When the Fm-3m MgS(100)/I-42d CuGaS2(110) interface is calculated with r²SCAN+rVV10 with HSE06 band edges, the valence offset (film less substrate) is -1.32 eV and the conduction offset (film less substrate) is 0.335 eV. When the C2/m Gd3BiO3(100)/Pm-3m BaSnO3(100) interface, lattice match 2 is calculated with r²SCAN+rVV10 with HSE06 band edges (remark: 4f levels left out), the valence offset (film less substrate) is 4.00 eV and the conduction offset (film less substrate) is 2.04 eV. We ran r²SCAN+rVV10 with HSE06 band edges on the R-3m KHoS2(10-14)/C2/c Nb2O5(100) interface (remark: 4f levels left out) and found that its valence offset (film less substrate) is 2.57 eV and its conduction offset (film less substrate) is 1.64 eV. We ran r²SCAN+rVV10 with HSE06 band edges on the R-3m Bi2GeTe4(0001)/R-3m GeSb2Te4(0001) interface and found that its valence offset (film less substrate) is -0.463 eV and its conduction offset (film less substrate) is -0.347 eV. We ran r²SCAN+rVV10 with HSE06 band edges on the Fm-3m CeO2(110)/I-42d CuGaSe2(110) interface and found that its valence offset (film less substrate) is -2.24 eV and its conduction offset (film less substrate) is -0.122 eV. When I4/mmm Sr3Ti2O7(001) on I41/amd TiO2(112) is calculated with r²SCAN+rVV10 with HSE06 band edges, the valence offset (film less substrate) is 2.87 eV and the conduction offset (film less substrate) is 2.73 eV. When the Cmcm Sr2Ta2O7(010)/I-42m Cu2ZnGeSe4(101) interface is calculated with r²SCAN+rVV10 with HSE06 band edges, the valence offset (film less substrate) is -2.50 eV and the conduction offset (film less substrate) is 1.06 eV. When P212121 BeO2H2(001) on F-43m GaSb(110) is calculated with r²SCAN+rVV10 with HSE06 band edges, the valence offset (film less substrate) is -5.31 eV and the conduction offset (film less substrate) is 1.68 eV. When the P63/mmc GaSe(0001)/R-3m Ge4As2Te7(0001) interface is calculated with r²SCAN+rVV10 with HSE06 band edges, the valence offset (film less substrate) is -0.866 eV. When Fddd Ag2SeO4(001) on P-3m1 PtS2(0001) is calculated with r²SCAN+rVV10 with HSE06 band edges, the valence offset (film less substrate) is -0.317 eV and the conduction offset (film less substrate) is 0.517 eV. We ran r²SCAN+rVV10 with HSE06 band edges on the Fd-3m Si(100)/C2221 BaNb2O6(021) interface and found that its valence offset (film less substrate) is 3.12 eV and its conduction offset (film less substrate) is -0.102 eV. When the P63mc AlN(11-20)/P21/c TaON(100) interface is calculated with r²SCAN+rVV10 with HSE06 band edges, the valence offset (film less substrate) is -0.909 eV and the conduction offset (film less substrate) is 1.66 eV. We ran r²SCAN+rVV10 with HSE06 band edges on the P3121 BiPO4(0001)/Fd-3m Si(111) interface and found that its valence offset (film less substrate) is -2.66 eV and its conduction offset (film less substrate) is 1.31 eV. When the F-43m ScPtSb(110)/Pm-3m TlCl(110) interface, lattice match 2 is calculated with r²SCAN+rVV10 with HSE06 band edges, the valence offset (film less substrate) is 2.37 eV and the conduction offset (film less substrate) is 0.879 eV. We ran r²SCAN+rVV10 with HSE06 band edges on the F-43m SiGe(110)/Fm-3m CeO2(110) interface and found that its valence offset (film less substrate) is 2.70 eV and its conduction offset (film less substrate) is 0.230 eV. When P3121 Te(10-10) on Cmce Ba2PdF6(100) is calculated with r²SCAN+rVV10 with HSE06 band edges, the valence offset (film less substrate) is 2.85 eV and the conduction offset (film less substrate) is -0.764 eV. When the P63mc InN(10-10)/Pnma LaInO3(110) interface is calculated with r²SCAN+rVV10 with HSE06 band edges, the valence offset (film less substrate) is 1.42 eV and the conduction offset (film less substrate) is -2.25 eV. We ran r²SCAN+rVV10 with HSE06 band edges on Fm-3m CaO(100) on P63mc InN(10-10) and found that its valence offset (film less substrate) is -1.62 eV and its conduction offset (film less substrate) is 3.01 eV. We ran r²SCAN+rVV10 with HSE06 band edges on the R-3m KBiS2(10-14)/F-43m CdSe(110) interface and found that its valence offset (film less substrate) is -0.0323 eV and its conduction offset (film less substrate) is 0.270 eV. When the Pnma YF3(111)/F-43m Li2AgSb(110) interface is calculated with r²SCAN+rVV10 with HSE06 band edges, the valence offset (film less substrate) is -8.15 eV and the conduction offset (film less substrate) is 1.50 eV. We ran r²SCAN+rVV10 with HSE06 band edges on the R-3m RbDyS2(11-20)/Pm-3m SrTiO3(100) interface (remark: 4f levels left out) and found that its valence offset (film less substrate) is 1.55 eV and its conduction offset (film less substrate) is 1.35 eV. We ran r²SCAN+rVV10 with HSE06 band edges on the Fm-3m NaF(100)/Fm-3m MgO(100) interface and found that its valence offset (film less substrate) is -2.95 eV and its conduction offset (film less substrate) is -0.807 eV. When the I-42d CuInSe2(101)/Pm-3m BaSnO3(110) interface, lattice match 2 is calculated with r²SCAN+rVV10 with HSE06 band edges, the valence offset (film less substrate) is 2.36 eV and the conduction offset (film less substrate) is 0.519 eV. We ran r²SCAN+rVV10 with HSE06 band edges on the I-43d Bi4Si3O12(110)/I-42d SiO2(100) interface and found that its valence offset (film less substrate) is 1.88 eV and its conduction offset (film less substrate) is -1.11 eV. When the F-43m GaN(110)/F-43m GaAs(110) interface is calculated with r²SCAN+rVV10 with HSE06 band edges, the valence offset (film less substrate) is -1.76 eV and the conduction offset (film less substrate) is -0.0629 eV. Measurements on the interface of GaAs with GaN (cubic) find a valence band offset of 1.84 eV (GaAs's edge is the higher, XPS) and a conduction band offset of 0.9 eV (GaN's edge is the higher, film, approximate, from thermionic fit to SIS diode data, temperature-dependent I-V). When the R3c LiNbO3(11-20)/P3121 Te(10-10) interface is calculated with r²SCAN+rVV10 with HSE06 band edges, the valence offset (film less substrate) is -3.74 eV and the conduction offset (film less substrate) is 0.881 eV. When the F-43m SiGe(110)/I-42d CuAlS2(101) interface is calculated with r²SCAN+rVV10 with HSE06 band edges, the valence offset (film less substrate) is 1.23 eV and the conduction offset (film less substrate) is -0.899 eV. We ran r²SCAN+rVV10 with HSE06 band edges on Pm-3m BaZrO3(100) on Pn-3m SiC2N4(100) and found that its valence offset (film less substrate) is -1.03 eV and its conduction offset (film less substrate) is -1.92 eV. We ran r²SCAN+rVV10 with HSE06 band edges on the I4/mmm Dy2O2Te(101)/Pmn21 Cu2MgSiSe4(010) interface (remark: 4f levels left out) and found that its valence offset (film less substrate) is 1.14 eV and its conduction offset (film less substrate) is 0.693 eV. When the Pm-3m KTaO3(100)/F-43m GaAs(100) interface, lattice match 2 is calculated with r²SCAN+rVV10 with HSE06 band edges, the valence offset (film less substrate) is -3.67 eV and the conduction offset (film less substrate) is -1.55 eV. We ran r²SCAN+rVV10 with HSE06 band edges on the P4/nmm LaOF(001)/F-43m AlSb(100) interface and found that its valence offset (film less substrate) is -3.28 eV and its conduction offset (film less substrate) is 1.56 eV. When the P-3m1 Ho2O2Se(0001)/Cmcm Ta3N5(001) interface is calculated with r²SCAN+rVV10 with HSE06 band edges (remark: 4f levels left out), the valence offset (film less substrate) is 0.716 eV and the conduction offset (film less substrate) is 1.44 eV.